Computed values

crystal	case	functional	remark	harmonic wavenumber [cm-1]
amorphous SiO2 with 4.1 OH per nm²	band of the symmetric C-H stretch of CH3 bonded to N (one mode per cell) at the reacting site after the step O-H* + (O)2Hf(NEtMe)2* → (O)3Hf(NEtMe)* + HNEtMe (earlier: Hf(NEtMe)4 binds at O-H and loses NEtMe as HNEtMe, then the grafted group loses NEtMe as HNEtMe to another O-H), 1.5 nm² cell	PBEsol	such values missed their lab check in r2SCAN+rVV10; one small patch, and a learned potential made the glass; the product may have lower forms	2898